First-principles data

TiVN2 (R-3m) by optPBE-vdW → computed band gap 0.00 eV
ordered La₄WTe₂Se₀.₅S₀.₅ (C2/m), lattice parameters set to La₈Sb₂Te₄SeS values by HSE06 hybrid DFT → computed band gap 0.00 eV
CaWO4 (I41/a), +6.75% shear strain between [110] and [001] by EV93 → computed band gap 4.26 eV
Ir₃CuAl₃ (R3m) by DFT (PBEsol) → computed band gap 0.00 eV
Ti₄Ag₃ (I4/mmm) by GAM → computed band gap 0.00 eV
paramontroseite VO₂, (010) biaxial strain, ε = -0.8% by DFT (PBEsol) → computed band gap 0.00 eV; vs expt.: unstrained VO2 (monoclinic M1, P21/c): optical gap = 0.6 eV
ordered Ti₃Al₀.₅In₀.₅N (P4/mmm) by DFT (PBEsol) → computed band gap 0.00 eV
Ag₁₂Sn₂BiP (I4/mmm) by r2SCAN meta-GGA → computed band gap 0.00 eV
LiMoPO (Pmma) by revTPSS → computed band gap 0.00 eV
M'-LuTaO₄ by WC → computed band gap 4.00 eV
SrCu₂SiS₄ (P-42c), at p = 3 GPa by WC → computed band gap 1.02 eV; vs expt.: SrCu2SiS4 (trigonal) at ambient pressure: band gap = 3.4 eV
CaTiCl5 (C2/c) by PBEsol+DMFT → computed band gap 0.93 eV
KSmSe₂ (R-3m), +1% strain applied along the [11-20] axis by DFT (PBEsol) → computed band gap 0.00 eV
KTlO (C2/m), -2.4% uniaxial strain along [010] by GW (G0W0 from HSE06) → computed band gap 2.40 eV
2H-GaS, under +2.25% shear between [11-20] and [1-100] by r²SCAN+D3(BJ) → computed band gap 1.85 eV; vs expt.: unstrained GaS (P63/mmc): band gap = 2.53 eV
Hg3Zn3SSe5 (P3m1), +3.6% biaxial strain in the (0001) plane, other dimensions held by HSE06 hybrid DFT → computed band gap 0.54 eV